First-principles data

V_O+NH near the interface of amorphous HfO2 on amorphous In2O3, 2.4 Å deep in a-In2O3, measured from interface 1 by HISS (remark: one site in one model; the passivant doesn't stay bonded at the defect; the defect moves or rebonds away from this site; includes a wider rearrangement of the stack; the same calculation in HSE06 missed its lab check) → transition level above valence band of amorphous In2O3 (+6/+5) 1.44 eV, transition level above valence band of amorphous In2O3 (+5/+3) 1.94 eV